Computed values

## cubic HoNiBi (space group F4̄3m)
r²SCAN results
magnetic moment per atom: 1.26 μB per atom

## langasite-type Sr₃Fe₃Si₂NbO₁₄, ↑↑↓ spin order
PBEsol+U results
magnetic moment per atom: 0.22 μB per atom

## tetragonal PrRhSi (space group P4/nmm)
GGA-PBEsol results
magnetic moment per atom: 0.77 μB per atom

## tetragonal GdAgOSe (space group P4/nmm)
optB86b-vdW+U results
magnetic moment per atom: 1.75 μB per atom